Simulation summary

Formula, Space group, Case, Method, Time at which the potential energy reaches its maximum [fs], Recoil atom displacement at peak potential energy [angstrom], Minimum Ga–Ga distance reached in the cell [angstrom], Closest approach between any gallium atom and any nitrogen atom in the cell [angstrom], Minimum N–N distance reached in the cell [angstrom]
GaN, P63mc, "Ga primary knock-on atom (PKA), wz, primary knock-on atom with 4 N neighbours, 192 atoms, T = 0 K, launched along [0.78 0.11 -0.89 -1], 52° off a bond, passing 1.1 Å from the Ga atom 4.4 Å downrange, one run at E_PKA = 29.7 eV", r2SCAN molecular dynamics, 97.0, 3.50, 1.76, 1.61, 2.40